First-principles data

CsInCl3 (space group No. 148) was studied in r2SCAN+rVV10, where its magnetic moment equals 0.00 μB per atom. Within PBE, Ta4Co (space group No. 198) is found to have a magnetic moment of 0.00 μB per atom. Within PBE, Mn3Fe3Si2P (space group No. 189) is found to have a magnetic moment of 1.42 μB per atom. ZrSn2O6 (space group No. 136) was studied in r2SCAN+rVV10, where its magnetic moment equals 0.00 μB per atom. Within r2SCAN+rVV10, CuC6N2H8Cl (space group No. 15) is found to have a magnetic moment of 0.00 μB per atom. CsRbTc2Cl6 (space group No. 225) was studied in r2SCAN+rVV10, where its magnetic moment equals 0.00 μB per atom. NaLiFe2Se4 (space group No. 82) was studied in r2SCAN+rVV10, where its magnetic moment equals 0.00 μB per atom. TlNb6Te3S5 (space group No. 174) was studied in r2SCAN, where its magnetic moment equals 0.00 μB per atom. Within r2SCAN, LiCaAlN2 (space group No. 14) is found to have a magnetic moment of 0.00 μB per atom. Within PBE, CaPd2Al3 (space group No. 191) is found to have a magnetic moment of 0.00 μB per atom. Li6VCl8 (space group No. 225) was studied in r2SCAN, where its magnetic moment equals 0.00 μB per atom. Within PBE, elemental iodine (I) (space group No. 221) is found to have a magnetic moment of 0.00 μB per atom. Within r2SCAN, Pt2Sn4Bi3 (space group No. 166) is found to have a magnetic moment of 0.00 μB per atom. Lu3Y2AgAu4 (space group No. 166) was studied in r2SCAN, where its magnetic moment equals 0.00 μB per atom. BeWN2 (space group No. 160) was studied in r2SCAN, where its magnetic moment equals 0.00 μB per atom. LiSrSb (space group Pnma) was studied in r2SCAN+D3, where its magnetic moment equals 0.00 μB per atom.